Computed values

full-Heusler TiFe2Sn, (110) surface, film 4.2 angstroms in thickness / SevenNet-0 (machine-learned potential) / surface energy: 1.50 J/m²
monoclinic ordered Mg0.25Cd0.75S (P21/m), (010) surface, film 9.5 angstroms in thickness / DFT-PBEsol / work function: 5.01 eV
t-hafnia, (100) surface, film 3.5 angstroms in thickness / revPBE / electron affinity: 1.85 eV; vs measured: HfO2 (phase not stated): electron affinity = 2.7 eV
monoclinic WAsI (Pm) / r²SCAN+D3(BJ) / lattice constant a: 6.242 Å / lattice constant b: 3.429 Å / lattice constant c: 13.21 Å / β of the conventional cell: 90.80 °
ordered GeSe0.5S0.5, nanosheet / PET-OMAD-S (machine-learned potential) / formation energy: -0.21 eV per atom
ordered Sn0.75Ge0.25O, nanosheet / DFT-PBEsol (remark: doubtful) / electron affinity: 3.12 eV
Cu3In2AlO6 (C2/m) / DFT-PBEsol / lattice constant a: 11.55 Å / lattice constant b: 3.137 Å / lattice constant c: 9.386 Å / density: 6.066 g/cm³ / mean distance to the nearest neighbour: 1.890 Å / β of the conventional cell: 119.0 °
In5GaTe2Se4, nanosheet / LAK / electron affinity: 3.88 eV
In3Ga2P2As3 (R3m), (11-20) surface, 8.3 Å film / DFT-PBEsol / electron affinity: 3.97 eV
orthorhombic TiGeO4 (Cmmm) / DFT-PBE / volume: 10.2 Å³ per atom
Bi3Sb3Se8S, nanosheet / LAK / ionization energy: 5.76 eV
LaTi2BiO6 (R32), N substituting for O (3-fold site), 1 in 18 / DFT-PBEsol / substitution energy: 2.22 eV
rhombohedral Bi2Te2S (R3m), nanosheet, 2 layers thick / DFT (LDA) / electron effective mass: 0.11 electron masses
Al3InN4 (Pm-3m) / DFT-PBE (remark: doubtful: it includes the strain energy of another functional's geometry) / formation energy: -0.76 eV per atom
Pb2ZrTiO6 (P4mm) / rSCAN (remark: doubtful: it includes the strain energy of another functional's geometry) / formation energy: -2.68 eV per atom
rhombohedral In2NAs (R3m), (11-20) surface, film 3.9 angstroms in thickness / DFT (LDA) / electron affinity: 4.09 eV